First-principles data

## LaSc<sub>2</sub>S<sub>3</sub> (Immm)
PBEsol results
formation energy per atom: -2.00 eV per atom

## CrTaO<sub>4</sub> (Cmmm), Ru<sub>Ta</sub> center, 1 out of 4
PW91 results
remark: doubtful: it includes the strain energy of another functional's geometry
substitution energy: 5.58 eV

## CdZn<sub>2</sub>S<sub>3</sub> (R3), neutral V<sub>Zn</sub> center (site 2 of 2), 24-atom simulation cell, with respect to the elemental phases
SevenNet-l3i5+D3(BJ) (machine-learned potential) results
formation energy: 3.73 eV

## PtSe<sub>2</sub>, sheet
PBE results
electron affinity: 4.35 eV

## 2H-TaS2 (P63/mmc), sheet, 1 layer
LDA results
average DOS within approximately ±0.2 eV of the Fermi level: 0.757 states/eV per atom

## Ge2Si7C3 (Cm), neutral C vacancy (site 2 of 3), 36-atom cell
PBE results
calculated energy gap between occupied and unoccupied states: 0.000 eV

## zinc-blende CdSe (F-43m)
PBE0@PBE results
calculated band gap: 2.02 eV
experiment: band gap 1.7 eV (zincblende, 300 K)

## AlOCl (Pmmn), sheet, 2 layers
rev-vdW-DF2 results
electron affinity: 2.27 eV

## Al<sub>2</sub>GaP<sub>2</sub>As (010) surface (Imm2), 5.9 Å thick
PBE results
avg. NN distance r<sub>NN</sub>: 2.384 angstrom
slab thickness d between the centres of the outermost atoms: 4.503 angstrom
minimum distance between any two atoms: 2.344 angstrom

## beta-Si<sub>3</sub>N<sub>4</sub> (0001) surface (P6<sub>3</sub>/m), 4.4 Å thick
LDA results
remark: doubtful: it includes the strain energy of another functional's geometry
γ<sub>surf</sub>: 3.27 J/m²
experiment: Si3N4 (phase not stated): mean surface energy 1.8 J/m² (clean powder)

## gray antimony (Sb), (11-20) surface plane, 4.4 Å thick
PET-OMAD-S (machine-learned potential) results
γ<sub>surf</sub>: 0.31 J/m²

## Pt<sub>2</sub>SSe<sub>3</sub> (Pm), sheet, layer number N = 1
rev-vdW-DF2 results
remark: doubtful
electron affinity: 4.80 eV